zinc phosphorus trisulfide (No. 12) by an optimally tuned hybrid (PBE-based, with a spin-orbit correction) => theoretical excess of the least direct gap over the band gap, by the optimally tuned hybrid 0.22 eV
Al2CuCa (No. 63) by r²SCAN => formation energy -0.3 eV/atom
LaY2Al4 (Immm) by a learned potential, on a structure that the potential relaxed and DFT didn't => volume by a learned potential, on a structure that it relaxed and DFT didn't 24.11 Å³ per atom, formation energy by a learned potential, on a structure that it relaxed and DFT didn't -0.489 eV per atom, energy above rivals by a learned potential, on a structure that it relaxed and DFT didn't 21 meV per atom
SnGeS2 (No. 11) by vdW-DF3-opt2 => volume 23 Å³/atom